When the isolated neutral Al–Sb diatomic system (collision: head-on, energy: CM frame, electronic state: lowest found) is calculated with scalar-relativistic r2SCAN (remark: not checked against measurements), the closest-approach distance at 1000 eV is 0.541 Å.
We ran scalar-relativistic Hartree-Fock on the isolated neutral F–I diatomic system (collision: head-on, energy: CM frame, electronic state: lowest found) (remark: not checked against measurements) and found that its closest-approach distance at 1000 eV is 0.490 Å and its closest-approach distance at 3000 eV is 0.322 Å.
When the isolated neutral Ca–V diatomic system (collision: head-on, energy: CM frame, electronic state: lowest found) is calculated with scalar-relativistic LDA (remark: not checked against measurements), the closest-approach distance at 1 eV is 1.741 Å, the closest-approach distance at 3 eV is 1.617 Å, the closest-approach distance at 10 eV is 1.412 Å, the closest-approach distance at 30 eV is 1.189 Å, the closest-approach distance at 100 eV is 0.920 Å and the closest-approach distance at 300 eV is 0.701 Å.
We ran scalar-relativistic ωB97M-V on a pair of neutral Sc atoms in vacuum (collision: head-on, energy: CM frame, electronic state: lowest found) (remark: not checked against measurements) and found that its closest-approach distance at 1000 eV is 0.483 Å and its closest-approach distance at 3000 eV is 0.3209 Å.